DFT results

β-silicon carbide, Cu at the Si position (CuSi), 3C polytype, charge 0, spin 3/2, about Td symmetry, nucleus: C with 3 Si at 1.86 Å and 1 Cu at 2.01 Å, 2.01 Å from the atom with the most spin, mean of 4 alike by HSE06 → ¹³C hyperfine A-tensor eigenvalue closest to zero 9.26 MHz, intermediate-magnitude principal value of the ¹³C hyperfine tensor 9.26 MHz, A(¹³C) principal value (largest in magnitude) 44.6 MHz, part of the ¹³C hyperfine constant a_iso due to core-electron spin polarization -15.3 MHz